Calculated properties

We ran r²SCAN+rVV10 with HSE06 band edges on substitutional bromine on the selenium site in TeSe (P1, no. 1) (site 1a: 0.5 0.23 0.68) (remark: further charges may be stable) and found that its (+1/0) level relative to the valence band maximum is 0.73 eV and its (+1/0) level's depth below the conduction band minimum is 0.29 eV.
We ran r²SCAN with HSE06 band edges on a sulfur self-interstitial in olivine-type Mg2GeS4 and found that its (+2/+1) level relative to the valence band maximum is 0.76 eV, its (+2/+1) level's depth below the conduction band minimum is 2.74 eV, its (+1/0) level relative to the valence band maximum is 0.80 eV, its (+1/0) level's depth below the conduction band minimum is 2.70 eV, its (0/-2) level relative to the valence band maximum is 3.13 eV and its (0/-2) level's depth below the conduction band minimum is 0.37 eV.
We ran HSE06 on a tantalum self-interstitial in aluminum tantalum oxide (AlTaO4) (I41md, no. 109) and found that its (+5/+4) level relative to the valence band maximum is 3.20 eV, its (+5/+4) level's depth below the conduction band minimum is 1.07 eV, its (+2/+1) level relative to the valence band maximum is 3.54 eV, its (+2/+1) level's depth below the conduction band minimum is 0.74 eV, its (+1/0) level relative to the valence band maximum is 3.92 eV and its (+1/0) level's depth below the conduction band minimum is 0.35 eV.
We ran DD-RSH-CAM on substitutional nitrogen on the sulfur site in KHfS2F (P21/m, no. 11) (2e site (0.68, 0.25, 0.97)) and found that its (+1/-1) level relative to the valence band maximum is 1.34 eV and its (+1/-1) level's depth below the conduction band minimum is 2.36 eV.
We ran r²SCAN+rVV10 with HSE06 band edges on a vacancy on the silver sublattice in silver cadmium gallium selenide (AgCd2GaSe4) (I-42m, no. 121) and found that its (0/-1) level relative to the valence band maximum is 0.07 eV and its (0/-1) level's depth below the conduction band minimum is 1.38 eV.
We ran HSE06 on hydrogen at an interstitial site in Cu3P4S3Br3 (Pnma, no. 62) and found that its (+1/0) level relative to the valence band maximum is 0.80 eV, its (+1/0) level's depth below the conduction band minimum is 1.91 eV, its (0/-1) level relative to the valence band maximum is 1.55 eV and its (0/-1) level's depth below the conduction band minimum is 1.16 eV.
When substitutional silicon on the gallium site in CdGaON (Pca21, no. 29) is calculated with r²SCAN with HSE06 band edges, the (+1/0) level relative to the valence band maximum is 1.63 eV and the (+1/0) level's depth below the conduction band minimum is 0.02 eV.
When a cadmium antisite on the potassium site in potassium cadmium oxide (K2CdO2) (Pbcn, no. 60) is calculated with r²SCAN with HSE06 band edges (remark: further charges may be stable), the (+1/-1) level relative to the valence band maximum is 2.58 eV and the (+1/-1) level's depth below the conduction band minimum is 0.15 eV.
We ran r²SCAN with HSE06 band edges on a vacancy on the potassium sublattice in potassium hafnium hydride (K2HfH6) (P-62m, no. 189) (remark: further charges may be stable) and found that its (+1/-1) level relative to the valence band maximum is 1.75 eV and its (+1/-1) level's depth below the conduction band minimum is 3.14 eV.
When substitutional zirconium on the yttrium site in double perovskite Ba2YSbO6 (Fm-3m, no. 225) is calculated with HSE06, the (+1/-1) level relative to the valence band maximum is 4.47 eV and the (+1/-1) level's depth below the conduction band minimum is 1.25 eV.
We ran HSE06 on interstitial H in BaSc2Te4 (Pnma) and found that its (+1/-1) level relative to the valence band maximum is 0.66 eV and its (+1/-1) level's depth below the conduction band minimum is 0.38 eV.
When O vacancy in monoclinic WO3 (P21/c) (site 4e at 0.22 0.04 0.51) is calculated with DD-RSH-CAM (remark: further charges may be stable), the (+2/+1) level relative to the valence band maximum is 3.23 eV and the (+2/+1) level's depth below the conduction band minimum is 0.51 eV.